DFT results

r2SCAN+rVV10 on rescaled r2SCAN geometries predicts that interstitial N in niobium in Im-3m (most stable site, N next to 6 Nb, N taken from NH3 with release of H2) (remark: the same calculation in r2SCAN missed its lab check on heats of solution) has a solution energy (without zero-point energy) of -1.98 eV and a solution energy (with zero-point energy from r2SCAN) of -2.40 eV.
r2SCAN+rVV10 gives the etch step (*N)2(*NH)SiF + HF(g) + NH3(g) → (*N)2SiF2···*NH2 + NH3(g) (HF adding across the Si-N back bond (to *NH), with NH3 as the proton's relay) on (0001)-oriented β-Si3N4 capped with F and NH at respective areal densities of 6.0 and 6.0 per nm² (1.50 nm² cell) (remark: not checked against measurements) a co-adsorption energy of both molecules before reaction (negative if bound) of -1.29 eV, a reaction energy (from the separated reactants to the separated products) of 0.14 eV, a reaction energy (from the separated reactants to the adsorbed products, before desorption) of -0.37 eV and a desorption energy of the gaseous product of 0.51 eV.
B2GP-PLYP-D3(BJ)//ωB97X-D3(BJ) predicts that the gas-phase dissociation ZnH(OMe) → Zn(OMe) + H (remark: not checked against measurements) has a bond dissociation energy at 0 K of 3.35 eV.
DFT (LDA) gives a bilayer of α-In2Se3 (fourfold side down) sliding from AbBcA BcCaB to AbBcA CaAbC stacking (sites lettered from the bottom, anions in capitals) (remark: not checked against measurements; a layer's own planes slip at some shifts, so it may keep its form only by symmetry) a lattice constant (fixed at the lone layer's) of 3.982 Å.
B2GP-PLYP-D3(BJ)//ωB97X-D3(BJ) gives O-atom loss on electron ionization of gaseous AsO2Cl (products: AsOCl⁺ + O + 2 e⁻) (remark: not checked against measurements) a thermochemical threshold energy at 0 K of 13.64 eV.
ωB97M-V//ωB97X-D3(BJ) gives gaseous Ta(NMe2) (name: (dimethylamido)tantalum) an electronic energy of the quintet relative to the triplet of 0.55 eV.
CCSD(T)//ωB97X-D3(BJ) predicts that the gas-phase dissociation GeFBr → GeBr + F (remark: not checked against measurements) has a bond dissociation energy at 0 K of 5.38 eV.
RPBE//rev-vdW-DF2 gives NC(O)O* dissociation to NCO* + O* at the (111) surface of copper an activation barrier from the adsorbed reactant of 0.41 eV.
LAK on r2SCAN geometries predicts that GaN (P63mc) with S on 1.39% of the N sites (6.1×10²⁰ cm⁻³) (periodic array of neutral dopants, at the undoped r2SCAN lattice, no spin-orbit coupling) (remark: not checked against measurements) has a Fermi level above the conduction band edge of 0.921 eV.
ωB97X-D3(BJ) gives gaseous ZnCl(iPr-amd)⁻ (doublet, anion of: chloro(N,N'-diisopropylacetamidinato)zinc) a zero-point energy of 6.661 eV.
r2SCAN+rVV10 predicts that the reaction GaCl3(g) → GaCl2* + Cl* (dissociative adsorption; GaCl2 goes to the P atom and Cl to the In atom) at the two atoms of one dimer (bare In and bare P) on clean InP(001)-2×4 with mixed dimers (2.77 nm² cell) has a zero-point correction to the adsorption energy before reaction of 0.02 eV and a zero-point correction to the reaction energy (from the separated reactants to the product) of 0.01 eV.
LAK on r2SCAN geometries gives an O atom (of a hydroxyl; neighbours Ga at 1.89 Å (which has 5 O), In at 2.27 Å (6 O), Ga at 2.31 Å (5 O); H at 1.002 Å; 1.0 Å from the defect) at interstitial H (charge +1; as a hydroxyl; nearest metals Ga at 2.5 Å, Ga at 2.6 Å, Ga at 2.7 Å, In at 2.8 Å and Zn at 2.8 Å) in amorphous InGaZnO4 (cooled at 270 K/ps) (remark: such values missed their lab check; a learned potential made the glass) a quadrupole coupling C_Q of ¹⁷O of -5.22 MHz and a field-gradient asymmetry η of 0.66.
LAK on r2SCAN geometries predicts that a Ga atom (with a share of the trapped electrons; neighbours O at 1.84, 1.85 and 1.97 Å; nearest metal Ga at 2.46 Å; 1.34 Å from the defect) at an O vacancy (charge 0; the missing O was bonded to 1 In and 2 Ga; nearest metals Ga at 1.3 Å, Ga at 1.6 Å, In at 2.2 Å, In at 3.4 Å and Ga at 3.4 Å) in amorphous In-Ga-Zn oxide (In:Ga:Zn = 1:4:1) (remark: such values missed their lab check; a learned potential made the glass) has a quadrupole coupling C_Q of ⁷¹Ga of 28.3 MHz and a field-gradient asymmetry η of 0.55.
DFT-HSE06 gives the F dopant at the O site of amorphous In-Ga-O with cation ratio In:Ga = 2:1 (at an O site originally bonded to In at 2.16 Å, In at 2.17 Å, In at 2.25 Å, In at 2.30 Å, Fermi level at the conduction band minimum, against ½F2 and ½O2) (remark: a learned potential made the glass; not checked against measurements; one site in one model; may include the glass's own relaxation) a formation energy (charge +1) of -1.26 eV.
DFT-HSE06 predicts that a single water molecule introduced into a-In2O3 (remaining whole or reacting to form two -OH groups) (at a site beside a void where it rests at charge 0 as two hydroxyls, with O bonded to In at 2.18 Å, In at 2.22 Å, In at 2.27 Å, and O bonded to In at 2.19 Å, In at 2.20 Å, In at 2.35 Å) (remark: a learned potential made the glass; not checked against measurements, and a related check on crystals missed; one site in one model) has an energy as two hydroxyls less that as the whole molecule of -0.11 eV.
a collision-limit estimate on PBE0-D3(BJ) gives the gas-phase reaction SiCl2(OH)2 → SiCl2(OH) + OH (remark: not checked against measurements) a log10 of an upper bound on the high-pressure rate constant in s⁻¹ (200 °C) of -39.3, a log10 of an upper bound on the high-pressure rate constant in s⁻¹ (300 °C) of -29.1 and a log10 of an upper bound on the high-pressure rate constant in s⁻¹ (400 °C) of -22.0.